Simulation summary

| crystal | symmetry | system | method | remark | E_surf [J/m²] |
|---|---|---|---|---|---|
| TaV4Ga3 | Immm | (010) surface, 10.3 Å film | r2SCAN+SOC | doubtful: it includes the strain energy of another functional's geometry | 2.56 |
| CuYBaSe3 | P21/m | (010)-oriented surface, film 6.1 angstroms in thickness | GGA-PBEsol | - | 0.78 |
| NiB | Cmcm | (001) surface, 10.4 Å film | r²SCAN | - | 2.68 |
| δ-Al3Pd2 | - | (11-20)-oriented surface, film 8.4 angstroms in thickness | optPBE-vdW | - | 1.38 |